Simulation summary

With PET-OMat-S (machine-learned potential), we obtain for PdAuBi4 (space group P21/c) a volume per atom of 28 Å3/atom.

Calculations on a (001) film of Nb8Pd (about 14 Å thick ({110} on the underlying cubic axes)) with PBEsol yield an a-axis lattice constant of 4.585 angstrom, a b-axis length of 9.811 angstrom, an average nearest-neighbor distance ⟨d_NN⟩ of 2.746 angstrom and a thickness between the outermost atoms of 11.26 angstrom.

With r2SCAN, we obtain for orthorhombic Rh5 W1(010) (space group #38) (6.8 Å film) an average nearest-neighbor distance ⟨d_NN⟩ of 2.580 angstrom, a distance between the top and bottom atomic planes of the slab of 5.496 angstrom and a shortest interatomic distance d_min of 2.531 angstrom.

With HISS, we obtain for monoclinic Al4 Cu2 Ti3(110) (space group #12) (11.2 Å film) a D(E) averaged from about 0.2 eV below to about 0.2 eV above E_F of 0.386 states/eV per atom.

Calculations on trigonal Al1 Co1 Ir2 (space group #156) with mBEEF yield a D(E) averaged from about 0.2 eV below to about 0.2 eV above E_F of 0.853 states/eV per atom, a mean Fermi velocity ⟨v_F⟩ of 2.738 10⁵ m/s, a spin polarization around the Fermi energy of -7.45 % and a max. atomic spin moment m_s of 1.709 μ_B.

With r2SCAN, we obtain for Sc3Hf2N4 (space group C2/m) a D(E) averaged from about 0.4 eV below to about 0.4 eV above E_F of 0.330 states/eV per atom.

Calculations on monoclinic O7 V2 Y2(110) (space group #12) (5.3 Å film) with PBEsol+SOC yield a net magnetization of 0.2 μ_B/atom.

With OFR2, we obtain for a neutral N interstitial in Pd6AgBi (space group P4/mmm) (32-atom cell, from the pure elements) (remark: doubtful: it includes the strain energy of another functional's geometry) a formation energy E_f of 1.8 eV.

Calculations on barium at the rubidium position in tetragonal Mg2 Na1 P2 Rb1 (space group #99) (1 in 8) with AM05 (remark: doubtful) yield a net spin magnetization integrated over the cell of 0.497 μ_B and a max. atomic spin moment m_s of 0.092 μ_B.

With r2SCAN, we obtain for monoclinic C1 Hf5 N4(100) (space group #12) (4.6 Å film) a vacuum work function of 4.3 eV.

With PET-OMat-S (machine-learned potential), we obtain for sodium at the gallium position (site 1 of 3) in rhombohedral Ga7 Te10 (space group #155) (1 in 14) a substitution energy of 0.2 eV.

With optPBE-vdW, we obtain for rhombohedral La3 Mn2 O14 Sb3 (space group #166) a max. atomic spin moment m_s of 4.435 μ_B.

With r2SCAN, we obtain for tin at the indium position in trigonal In2 Mg3 Pd4 (space group #164) (1 in 8) a D(E) averaged from about 0.4 eV below to about 0.4 eV above E_F of 0.350 states/eV per atom.

Calculations on lead at the titanium position (6-fold site) in hexagonal Al1 C2 Ti3 (space group #194) (1 in 24) with BEEF-vdW (remark: doubtful: it includes the strain energy of another functional's geometry) yield a substitution energy of 8.7 eV.

Calculations on a slab model of the (001) surface of Ir1 Sc1 Ti1 (about 8 Å thick (on the ordered crystal's own axes), with La for the outermost Sc) with HSE06 yield a D(E) averaged from about 0.2 eV below to about 0.2 eV above E_F of 0.521 states/eV per atom, a spin polarization around the Fermi energy of -5.35 % and a max. atomic spin moment m_s of 0.651 μ_B.

Calculations on a neutral Zn vacancy (next to 12 Zn) in Zn7Al (space group C2/m) (32-atom cell) with PBEsol yield a D(E) averaged from about 0.4 eV below to about 0.4 eV above E_F of 0.325 states/eV per atom.

Calculations on ZrCuAl (space group P-62m) with PBEsol yield a stiffness matrix element C33 of 189.3 GPa, a stiffness matrix element C44 of 106.9 GPa, a Hill-averaged Poisson ratio of 0.266, a longitudinal acoustic velocity (polycrystalline average) of 6.107 km/s, a transverse acoustic velocity v_T in polycrystalline form of 3.450 km/s and a Debye temperature (elastic) of 451.6 K.

With r2SCAN, we obtain for monoclinic Hg1 O14 V4 Zn3 (space group #5) a ρ_calc of 4.856 g cm⁻³, an average nearest-neighbor distance ⟨d_NN⟩ of 1.771 angstrom, an a-axis lattice constant of 10.48 angstrom, a b-axis length of 8.543 angstrom, a c of 6.885 angstrom and a lattice angle β of the conventional cell of 113.8 degrees.

Calculations on a (11-20) film of CsPtF6 (about 8 Å thick (on the ordered crystal's own axes), with Br for the outermost F) with HISS+SOC yield a D(E) averaged from about 0.2 eV below to about 0.2 eV above E_F of 0.537 states/eV per atom.

With HSE06, we obtain for orthorhombic Al8 Ir2 W1(001) (space group #71) (11.0 Å film) a D(E) averaged from about 0.2 eV below to about 0.2 eV above E_F of 0.257 states/eV per atom.

With PET-OMAD-S (machine-learned potential), we obtain for hexagonal Al3 Hf3 Pd2 Rh1 (space group #189) a volume per atom of 17 Å3/atom.

Calculations on a neutral vacancy on the rubidium sublattice in tetragonal Bi1 Mg1 Rb1 (space group #129) (24-atom cell, from the pure elements) with r2SCAN+rVV10 (remark: doubtful: it includes the strain energy of another functional's geometry) yield a formation energy E_f of 2.0 eV.

Calculations on a neutral vacancy on the chromium sublattice in rhombohedral Cr3 Fe1 Mn2 O8 (space group #166) (28-atom cell, from the pure elements) with r2SCAN+rVV10 yield a formation energy E_f of 6.5 eV.

Calculations on the (10-10) surface of Eu2PBr (space group R-3m) (7.3 Å film) with HSE06 (remark: doubtful: it includes the strain energy of another functional's geometry) yield a specific surface energy of 0.7 J/m2.

Calculations on monoclinic Al3 Cu7(100) (space group #12) (6.4 Å film) with HISS (remark: doubtful: it includes the strain energy of another functional's geometry) yield a specific surface energy of 1.7 J/m2.

Calculations on a neutral vacancy on the scandium sublattice (next to 1 As, 2 Bi and 3 Se) in monoclinic As1 Bi1 Sc4 Se2 (space group #10) (32-atom cell) with r2SCAN yield an average displacement of first-nearest-neighbor atoms away from the defect site of -0.043 angstrom and a maximum host-atom displacement of 0.195 angstrom.

With HSE06, we obtain for tetragonal Al1 Mo2 V3 (space group #123) a volume per atom of 14 Å3/atom.

With HSE06, we obtain for tetragonal Cu1 Ni5(110) (space group #123) (6.9 Å film) (remark: doubtful) a vacuum work function of 4.2 eV.

Calculations on monoclinic ordered W0.6875Mo0.3125 (space group #6) with HSE06 yield a D(E) averaged from about 0.4 eV below to about 0.4 eV above E_F of 0.363 states/eV per atom.

With HSE12, we obtain for a slab model of the (100) surface of Cl1 Eu1 O3 Ti1 (about 9 Å thick, with S for the outermost O) an ionization potential of 7.8 eV.

Calculations on monoclinic Ag4 Cu4 O5 P1 (space group #5) (close pair) with r2SCAN+D3(BJ)-ATM yield a spin polarization around the Fermi energy of -11.57 % and a max. atomic spin moment m_s of 0.619 μ_B.

With r2SCAN, we obtain for germanium at the silicon position (6-fold site) in trigonal Ni12 Si7 Zr2 (space group #147) (1 in 14) an a-axis lattice constant of 9.165 angstrom, a c of 3.546 angstrom, an average distance from the dopant site to its 6 nearest neighbors of 2.322 angstrom and a volume change per atom of 0.509 %.